Calculated properties

DFT-r2SCAN predicts that vacant O site near the boundary between non-crystalline Hf0.5Zr0.5O2 and non-crystalline SiO2 (1.2 Å into the amorphous Hf0.5Zr0.5O2 from interface 1) (remark: one site in one model; shallow levels aren't counted; a nearby site is lower; a lower state of another sort isn't counted; a lower structure may be missing) has an equilibrium charge state for EF = E_VBM of a-Hf0.5Zr0.5O2 of 2 e and a stable charge state with the Fermi level at the conduction band minimum of a-Hf0.5Zr0.5O2 of 0.00 e.
DFT-r2SCAN predicts that the point defect W_i in alpha-Al2O3 in R-3c (net spin 0 μB at charge +4 and 1 μB at charge +3) (remark: the same atoms are lower as another defect; one charge is never the lowest (negative U); the spin is unsure; it has rearranged away from the named sites; this method missed its lab check) has a charge-state transition level (4+/3+) referenced to the VBM of 2.45 eV and a charge-state transition level (4+/3+) under the CBM of 4.70 eV.
HSE06 on r2SCAN geometries predicts that an O atom (bonded to 2 Ga and 1 Zn; 2.48 Å from the defect) at an O vacancy holding one H (charge -1; as H on metal; the missing O was bonded to 2 Ga and 2 Zn; nearest metals Ga at 1.8 Å, Zn at 2.1 Å, Zn at 2.1 Å, Ga at 2.4 Å and Ga at 3.3 Å) in amorphous Ga-Zn oxide (Ga:Zn = 2:1) (remark: such values missed their lab check; a learned potential made the glass; metals trap two of the electrons; includes a lasting rearrangement of the glass) has a ¹⁷O quadrupole coupling constant (C_Q) of 5.60 MHz.
CCSD(T)//ωB97X-D3(BJ) predicts that the gas-phase protolysis GaH(C2H5)2 + H2 → GaH2(C2H5) + C2H6 has a ΔH_rxn at 298 K of -24.6 kJ mol⁻¹.
B3LYP-D4/C-PCM with 12 explicit outer waters predicts that [TeO(C2H5NO2)(OH)2(H2O)](aq) (square pyramidal, singlet, ligand bound by 1 carboxyl O, protonated at amine N; ligand, in any protonation state: glycinate) has a mean Te–O_carboxyl distance of 2.627 angstrom, a mean Te=O distance of 1.875 angstrom, an average tellurium–hydroxide bond distance of 2.005 angstrom, an average Te–OH₂ bond length of 2.586 angstrom, a no. of H-bonds donated to outer H₂O of 5 and a no. of H-bonds accepted from outer H₂O of 7.
ωB97M-V/SMD//B3LYP-D4 gives Si nitride Si-N scission by HF (SiF3-N(SiH3)2 cluster, aqueous phase) (6 further explicit waters, etchant at 1 mol/L, associative path) (remark: this method missed its lab check; no saddle was found, so a constrained structure stands in for it) a ΔG_TS1 referenced to the separate reactants (Si–F bond making and H transfer, T = 25 °C) of 28.7 kJ mol⁻¹.
DFT-r2SCAN predicts that the point defect Au_i in rhombohedral LaAlO3 in R-3c (remark: the guest may have taken a host atom's site) has a Q_Bader(Au), q = -1 of -0.76 e.
DFT-r2SCAN gives interstitial Mo in zinc-blende ZnS in F-43m (remark: the spin is unsure; a lower state may be missing) a no. of unpaired electrons for defect charge +3 of 3, a no. of unpaired electrons for defect charge +2 of 2, a no. of unpaired electrons for defect charge +1 of 1, a no. of unpaired electrons for defect charge 0 of 0.0, a Mo local moment for q = +3 (PAW sphere) of 2.33 μ_B and a Mo local moment for q = +2 (PAW sphere) of 1.56 μ_B.
DFT-r2SCAN gives an In atom (bonded to 5 O at 2.05 to 2.47 Å) in amorphous In-Ga-Zn-O (In:Ga:Zn = 3:1:1) (defect-free, quenched sample 7) (remark: such values missed their lab check, which had only other elements; a learned potential made the glass) a C_Q(¹¹⁵In) of -328 MHz and an asymmetry parameter η of the electric field gradient tensor of 0.52.
harmonic transition-state theory on rev-vdW-DF2 predicts that the reaction Ni(tmeda)(CH3)Cl* → Ni(tmeda)Cl* + CH3* on Al-terminated Ni2Al3(10-11) (tmeda: tetramethylethylenediamine) (remark: this method missed its lab check on barriers; a bond is so stretched that an adsorbate may be little more than its pieces) has a log10 kf(200 °C) in s⁻¹ of 9.8, a log10 kf(300 °C) in s⁻¹ of 10.3 and a log10 kf(400 °C) in s⁻¹ of 10.7.
DFT-HSE06 predicts that the point defect Au_Zr in zircon-type ZrSiO4 (remark: spin-orbit coupling matters here, and is left out; less sure for a partly filled d or f shell; a charge may not be stable; the host's gap may be too narrow) has a charge-state transition level (+/0) referenced to the VBM of 0.68 eV and a charge-state transition level (+/0) under the CBM of 5.77 eV.
PBEsol on r2SCAN geometries predicts that N on O's site (1.0 Å outside the electrode's outer plane; nearest its centre are N at 0.0 Å, Al at 1.9 Å and Mo at 2.0 Å) in a stack of metal-insulator-metal stack (amorphous Al2O3, Mo(110) electrodes, O excess of 6.2 atoms/nm²) (remark: atoms' shifts narrowly missed their lab check; one small model of the interface; the stack has a lower, rebuilt form; includes a wider rearrangement of the stack; atoms move off their sites) has a defect-induced Al 2p core-level binding-energy shift without final-state effects, for an individual atom 1.9 Å from the defect centre of -0.52 eV, an initial-state Mo 3d BE shift due to the defect for the atom with the 3rd highest of 3 distinct values 2.0 Å from its center of -0.19 eV, an initial-state contribution to the defect-induced Mo 3d binding-energy shift ΔEB of an individual atom 2.0 Å from the defect center (algebraically 2nd highest of 3 distinct shifts at that distance) of -0.06 eV, a defect-induced ΔEB(Mo 3d) (initial state, one atom 2.0 Å from the defect center, highest of 3 distinct values there) of 0.22 eV, a defect-induced O 1s core-level binding-energy shift without final-state effects, for an individual atom 2.5 Å from the defect centre of -0.19 eV and a defect-induced O 1s BE shift without final-state effects (one atom 2.6 Å from the defect center, lower signed value of the 2 site types there) of -0.39 eV.
optB88-vdW//rev-vdW-DF2 gives MoHCp2Cl adsorbed on Mo(110) (remark: the same calculation in rev-vdW-DF2 missed its lab check; an adsorbate's ring lies on the surface, and has nearly left its metal; some starts fell apart, so it may be short-lived) a formation energy ΔEf with respect to solid molybdenum and gaseous CH4, HCl and H2 of 5.93 eV.
DFT-PBEsol gives cubic Al1 Co1 in Pm-3m (in shear on (123) along [11-1], other stresses relaxed) (remark: not checked against measurements) an engineering shear strain γ at the ideal shear strength of 24.5 %.
DFT-HSE06 gives a nearest-neighbor Sc_Mg–F_O pair in Mg1 O1 (charge +1, spin 1/2, about C2v symmetry, nucleus: Sc with 5 O at 2.12 to 2.20 Å and 1 F at 2.26 Å, part of the defect and with the most spin) (remark: transition-metal guests' couplings missed their lab check; the orbital term is left out, and may be large) an A(⁴⁵Sc) principal value of smallest magnitude of -96.8 MHz, an intermediate-magnitude principal value of the ⁴⁵Sc hyperfine tensor of -98.7 MHz, a principal ⁴⁵Sc hyperfine coupling constant (largest in magnitude) of -222 MHz and a ⁴⁵Sc contact hyperfine coupling due to core spin polarization of -152 MHz.
optB86b-vdW on r2SCAN geometries predicts that vacancy-assisted Na migration in hexagonal N1 Ta1 in P-6m2 (on Ta's site, paired with a vacancy of Ta) (remark: not checked against measurements; a structure wasn't relaxed in its final electronic state; activation energies built on it missed their lab check) has a migration energy in the (001) plane of 3.00 eV, an Em (3D), upper bound of 4.43 eV and a highest saddle-point energy for solute jumps, relative to the most stable solute–vacancy pair of 0.76 eV.
RPBE//r2SCAN+rVV10 predicts that the reaction GaBr2* + F* + HBr(g) → GaBr3* + HF(g) at the added Ga atom (originally bonded to 6 F) on GaF3(01-12) with one added GaF3 unit (2.01 nm² cell) (remark: not checked against measurements; a state may be metastable) has a ΔE_uptake of the ligand of -0.09 eV.
r2SCAN+rVV10 predicts that a Si atom (in a molecule with no bond to the surface; bonded to O and 3 C) of intact adsorbed SiMe3(OH) on am-SiO2 with a surface OH concentration of 4.1 per nm² (coverage 0.69 per nm²) (remark: one small patch, and a learned potential made the glass; the surface is metastable, as it has a lower form) has a Si–O bond length of 1.68 angstrom, a Si–C bond length of 1.86 angstrom and a height h above the top non-H atom of the adsorbate-free slab of 0.1 angstrom.
PBEsol ΔSCF on r2SCAN+rVV10 geometries predicts that a surface Ir atom (bonded to 9 Ir, and to C and Ni of the adsorbate; 0.2 Å above the adsorbate-free surface's top heavy atom; one of 2 alike) beside the adsorbed product of the step Ni(CO)4 → Ni(CO)3* + CO* on bare Ir(111) (coverage 0.98 per nm²) (remark: its lab check passed, but had no case like this; the product may have lower forms) has an Ir 4f7/2 core-level binding energy (CLBE, Fermi-level reference, aligned to one measured peak) of 60.83 eV and an iridium 4f7/2 core-electron binding energy shift (ΔCEBE) from the same level in the substrate of 0.02 eV.
DFT-r2SCAN predicts that an O atom (bonded to 2 In, 1 Ga and 1 Zn; 2.62 Å from the defect) at an O vacancy (charge 0; the missing O was bonded to 1 In, 1 Ga and 1 Zn; nearest metals Zn at 1.5 Å, Ga at 1.7 Å, In at 2.5 Å, In at 3.1 Å and Ga at 3.4 Å) in amorphous In-Ga-Zn-O (In:Ga:Zn = 3:2:1) (remark: not checked against measurements; a learned potential made the glass; with the core hole its sign may differ) has an O 1s XPS binding energy shift (initial-state approximation) referenced to the mean of all O sites in the defect-free film of 0.72 eV and an O 1s BE shift (initial state only, same atom, defective minus pristine) of 0.04 eV.
DFT-HSE06 predicts that S on As's site in zinc-blende GaAs in F-43m (in its lowest form at each charge) has a defect relaxation volume in charge state +1 at EF = E_VBM of -2.0 Å^3, a relaxation volume of the defect with charge +1, electron chemical potential at the CBM of 16.8 Å^3, a strain derivative of the defect formation energy, dE_f/dε, for biaxial tension in the (001) plane, q = +1, EF at the VBM of 10 meV/% and a strain derivative of the defect formation energy under uniaxial tension along [110], charge state +1, Fermi level at the VBM of 5 meV/%.
transition-state theory on PBEsol predicts that a single Au adatom at a B step (with a triangular microfacet) of Hf(0001) (remark: the same calculation in r2SCAN+rVV10 missed its lab check on barriers; the prefactor is assumed, and may be tenfold off) has an exchange-mediated step-descent rate per path, 25 °C of 140 s⁻¹, an exchange-mediated step-descent rate per path, 100 °C of 14000 s⁻¹, an exchange-mediated step-descent rate per path, 250 °C of 2.7e+06 s⁻¹ and an exchange-mediated step-descent rate per path, 400 °C of 5.1e+07 s⁻¹.
DFT-PBEsol gives the band of the rock of CH3 bonded to C (mixed with the twist of CH2 bonded to C and Zn; the 3rd highest in wavenumber of 4 such; 3 modes per cell) at the reacting site after the step ZnEt2 → ZnEt* + Et* on bare Rh(111) (1.0 nm² cell) (remark: not checked against measurements; the product may have lower forms) a per-cell infrared absorption intensity for light polarized normal to the surface of 2.0 km/mol.
RPBE on rescaled rev-vdW-DF2 geometries predicts that Ru in place of one Si atom in the top plane of the Si/Ti-terminated Ti5Si3(0001) surface (remark: the same calculation in rev-vdW-DF2 missed its lab check on pure metals) has a substitution energy of Ru for Si relative to bulk Ru and bulk Si of 1.12 eV.